DFT results

- monoclinic hafnium oxide (space group P21/c), (W(Hf)–Ba(Hf)) defect complex, charge -1, spin 1/2, about C1 symmetry, nucleus: Hf with 7 O at 2.06 to 2.23 Å, 3.85 Å from the atom with the most spin: HSE06 (remark: hardly checked against measurements for such a metal; the isotropic part lacks core polarization) ¹⁷⁷Hf Fermi contact hyperfine interaction 17.5 MHz, dipolar ¹⁷⁷Hf hyperfine coupling constant T (A∥ = a_iso + 2T) 1.06 MHz